transition-state theory on optB88-vdW//r2SCAN+rVV10 (no better than guessing on published processes) predicts that the initial uptake of tetrakis(dimethylamido)hafnium after the inhibitor thiophene (100 Pa; a layer with a one-molecule gap in each cell wherever it stays) on W(110) (clean) vs. a-HfO$_2$ (6.7 OH nm⁻²) (precursor partial pressure 10 Pa) (remark: r2SCAN+rVV10 missed its lab check on sticking probabilities; first steps on ideal surfaces, not a film's selectivity; one patch of a glass that a learned potential made; this approach missed its lab check on selectivity; uptake on W(110) is rough) has a lg of the substrate-to-substrate uptake rate ratio, W(110) divided by HfO$_2$, T = 150 °C of -4.3, a lg of the substrate-to-substrate uptake rate ratio, W(110) divided by HfO$_2$, T = 250 °C of -5.5 and a lg of the substrate-to-substrate uptake rate ratio, W(110) divided by HfO$_2$, T = 350 °C of -6.3.